First-principles data

PET-OMAD-S (machine-learned potential) gives Mg2Cd5STe6 [Cm] a formation energy of -0.54 eV per atom.
DFT-HSE06 gives distrontium stannate [P2_1/c, monoclinic] a density of 5.123 g/cm³, a mean distance to the nearest neighbour of 2.096 Å, a lattice constant a of 6.120 Å, a lattice constant b of 7.468 Å, a lattice constant c of 11.25 Å and a β of the conventional cell of 115.5 °.
EAM (force field) predicts that Pt12CuNi2 [I4/m, tetragonal] has a volume of 14.1 Å³ per atom.
DFT-HSE06 predicts that K2SI3Br3 [Fmm2, orthorhombic] ((001) biaxial strain, ε = +1.6%) has an electron effective mass of 0.32 electron masses.
DFT-PBEsol predicts that InGa3BAs5 [R3m, rhombohedral] (under 8 GPa) (remark: doubtful: the average over energy may be far from the value at the Fermi level itself, and can even change the other way) has a density of states within about 0.2 eV of the Fermi level of 0.044 states/eV per atom.
DFT-HSE06 gives Pt5Ni2 [I4/mmm, tetragonal] (+0.5% uniaxial deformation along [110]) (remark: doubtful: the cells may be in different spin or electronic states, so their differences needn't come from the stated change) a density of states within about 0.2 eV of the Fermi level of 0.549 states/eV per atom, a spin polarisation near the Fermi level of -46.57 %, a largest spin moment on one atom of 1.089 μB, an energy relative to the unstrained cell of -2.608 meV/atom and a uniaxial stress, positive in tension of -1.507 GPa.
PET-OMat-S (machine-learned potential) gives Rh4Ir6NiRu [P-1] a shear modulus (Hill average) of 169.7 GPa, a Young's modulus (Hill average) of 425.7 GPa, a Poisson's ratio (Hill average) of 0.254, a longitudinal speed of sound in a polycrystal of 5.503 km/s, a transverse speed of sound in a polycrystal of 3.159 km/s and an elastic Debye temperature of 433.1 K.
DFT-PBEsol gives Mg2HfTiIr2Zn2 [P-4m2, tetragonal] a formation energy of -0.44 eV per atom.
DFT-HSE06 predicts that HfWSe4 [P2/m, monoclinic] (under biaxial strain of +2.25% in the (001) plane, other dimensions fixed) has a density of states within about 0.2 eV of the Fermi level of 0.479 states/eV per atom.
PBEsol+DMFT gives NbW [P4/mmm] a calculated band gap of 0.00 eV.
PBEsol+DMFT predicts that LaCr2Ga2 [I4/mmm] has a largest lasting moment of a d shell in the paramagnet of 3.779 μB and a largest instantaneous moment of a d shell of 3.979 μB.
DFT-HSE06 gives PbHg3SSe3 [P3m1] (-3% biaxial strain in the (0001) plane) a calculated smallest direct gap of 0.682 eV, an energy relative to the unstrained cell of 13.68 meV/atom and a mean in-plane stress, positive in tension of -2.465 GPa.
DFT-r2SCAN gives LaHfNbO6 [P312, trigonal] a shear modulus (Hill average) of 57.37 GPa, a Young's modulus (Hill average) of 151.9 GPa, an elastic constant C11 of 280.9 GPa, an elastic constant C12 of 143.0 GPa and an elastic constant C13 of 95.30 GPa.
DFT-PBEsol gives Ir2CoAl3 [P4/mmm] a bulk modulus of 229 GPa.
HSE12 gives ordered InAs0.875Sb0.125 [P-4m2, tetragonal] ((001) biaxial strain, ε = +2.4%) (remark: doubtful: the k-mesh, or the interpolation on it, may be too coarse) an energy relative to the unstrained cell of 10.07 meV/atom and a mean in-plane stress, positive in tension of 2.131 GPa.
DFT-PBEsol gives SbInF6 [R-3, rhombohedral] (remark: doubtful: it relaxed to a cell whose proportions differ from the given one's by over 8%) a volume of 17.4 Å³ per atom.
DFT-PBEsol gives orthorhombic perovskite yttrium orthoscandate (-3% uniaxial deformation along [001], cell otherwise fixed) a median energy of the optical transitions of 8.368 eV, an energy relative to the unstrained cell of 10.69 meV/atom and a uniaxial stress, positive in tension of -9.005 GPa.
DFT-r2SCAN gives HgAg4 [Immm, orthorhombic] a density of 11.56 g/cm³ and a mean distance from the Hg site to its 12 nearest neighbours of 2.979 Å.
vdW-DF2 predicts that SnV2S5Te [P3m1, trigonal] ((0001) biaxial strain, ε = +1.5%) has a volume of 23.4 Å³ per atom.
DFT-r2SCAN predicts that Hf2Zr4FeSn2 [Amm2] has a volume of 21.1 Å³ per atom.
DFT-PBEsol predicts that Zr5Pt3 [P-4m2] has a volume of 18.6 Å³ per atom.
DFT-r2SCAN predicts that URh2Si2 [Fmmm, orthorhombic] (under biaxial strain of +2.25% in the (110) plane, other dimensions fixed) has a density of states within about 0.4 eV of the Fermi level of 0.593 states/eV per atom and a largest spin moment on one atom of 2.344 μB. Measurements on unstrained URh2Si2 (ThCr2Si2 type, I4/mmm) find an ordered moment of 1.95 μB (for U).
DFT-PBEsol predicts that Fe2Ni3Pd4 [C2/m, monoclinic] has a density of 10.41 g/cm³, a mean distance to the nearest neighbour of 2.539 Å, a lattice constant a of 8.166 Å, a lattice constant b of 3.741 Å, a lattice constant c of 7.781 Å and a β of the conventional cell of 106.8 °.
r2SCAN0 gives RbTlCu2H4 [F-43m, cubic] a volume of 14.1 Å³ per atom.
DFT-PBEsol predicts that In3Al2B3P8 [P222] has an electron effective mass of 0.36 electron masses.
PBEsol+DMFT predicts that CaCoRh4P2 [Immm, orthorhombic] has a largest lasting moment of a d shell in the paramagnet of 0.427 μB, a largest instantaneous moment of a d shell of 1.468 μB and a mass enhancement of the quasiparticles of 1.346.
DFT-PBEsol gives TiNbCu4Al2 [P4/mmm, tetragonal] ((001) biaxial strain, ε = -1%) (remark: doubtful) an energy relative to the unstrained cell of 1.363 meV/atom.
DFT-PBEsol predicts that K3TeO3F3 [R3, rhombohedral] (under biaxial strain of +3% in the (0001) plane, other dimensions fixed) has an electron effective mass of 0.77 electron masses.
DFT-HSE06 gives Pb2SiC [R3m, rhombohedral] (under 0.5 GPa) a volume of 21.4 Å³ per atom.
MACE-MPA-0 (machine-learned potential) gives TiMoCo6 [P-6m2, hexagonal] a lowest optical phonon at the zone centre (negative if imaginary) of 116.8 cm⁻¹.
DFT-r2SCAN gives In3Ga4SbAs6 [R3m] (-1% biaxial strain in the (0001) plane) a volume of 25.7 Å³ per atom.
DFT-r2SCAN predicts that Fe5Al3 [Im-3m, cubic] (under biaxial strain of +2% in the (001) plane, other dimensions fixed) has a magnetic moment of 1.55 μB per atom.